Task: estimate the HSE06-D3(BJ)//r2SCAN+rVV10 result for the ligand transfer F* + SnCl4 → Cl* + SnFCl3, which hands Cl to a top Hf atom (originally bonded to 5 F and 3 O) on fluorinated m-HfO2(-111), F areal density 18.3 × 10¹⁴ cm⁻² (1.31 nm² surface cell) (remark: r2SCAN+rVV10 missed its lab check on barriers; a higher saddle may lie on the way; a lower path may exist; the saddle may be that of another motion; the starting site has a lower form; the surface is metastable, as it has a lower form).
Answer: activation barrier relative to the adsorbed state 0.70 eV, ETS relative to the separated reactants 0.01 eV and activation energy of the reverse reaction, measured from the adsorbed products 0.65 eV

Q: What does rev-vdW-DF2//r2SCAN+rVV10 give for the reaction SiH3Cl(g) → SiH2Cl* + H* (dissociative adsorption) at neighbouring atoms of two dimers in one row (bare Si and bare Si) on Si(001)-(2×1):H surface, apart from the reacting sites (2.36 nm² surface cell) (remark: r2SCAN+rVV10 missed its lab check on barriers; a barrierless path may exist)?
A: The activation barrier relative to the adsorbed state is -0.07 eV, the TS energy vs. separated reactants is -0.48 eV, the reverse activation energy is 2.03 eV and the overall barrier height, largest energy difference between any state and a later, higher one is 0.00 eV.

Q: What does rev-vdW-DF2 on r2SCAN+rVV10 geometries give for the reaction Al-N + NH3 → Al-NH2 + H-N of one molecule with one Al-N bond in amorphous Al3O3N network (reaction at the bond whose TS lies lowest of those examined) (remark: barely checked against measurements; a learned potential made the glass; probably about 0.2 eV too low, to judge by coupled cluster on molecules; the search is unsure in glasses with a metal; the molecule may have easier ways to react; includes the molecule's move from another atom, where it may react more easily)?
A: The activation energy relative to the molecule's lowest-energy state next to the bond is 0.06 eV.

Task: estimate the HSE06-D3(BJ)//r2SCAN+rVV10 result for the etch step (*Ge)GeF3 + HF(g) + NH3(g) → *GeH + GeF4(g) + NH3(g) (HF breaking the last Ge-Ge back bond, with NH3 as the proton's relay; once the site has reacted with 2 HF) on H/Ge(111) at a coverage of one H on every top-layer Ge atom (1.25 nm² surface cell) (remark: r2SCAN+rVV10 missed its lab check on barriers; a higher saddle may lie on the way; a lower path may exist; the saddle covers only a later part of the step).
Answer: activation barrier relative to the adsorbed reactants 1.43 eV and ETS (relative to separated reactants) 0.37 eV